Calculated properties

Compound & Space group & Case & Functional & Remark & Result \\
\hline
Sc$_{2}$Hf$_{3}$Fe intermetallic & P6$_{3}$/mmc, no. 194 & - & r²SCAN & - & energy of formation 0.2 eV per atom \\
Ba3W2O9 & R-3m & - & GGA-PBEsol & - & elastic constant C33 168.6 GPa; elastic constant C44 52.29 GPa; Poisson's ratio (Hill average) 0.268; longitudinal speed of sound in a polycrystal 4.967 km/s; transverse speed of sound in a polycrystal 2.795 km/s; elastic Debye temperature 385.1 K \\
PuSi$_{2}$ (plutonium silicide) & P6/mmm, no. 191 & - & GGA-PBEsol & not the ground state & energy of formation -0.6 eV per atom \\
Rb$_{3}$RhO$_{4}$ (rubidium rhodium oxide) & I4/mmm, no. 139 & at the lattice parameters of Cs$_{3}$RhO$_{4}$ & r²SCAN & - & net moment 0.2 μB per atom \\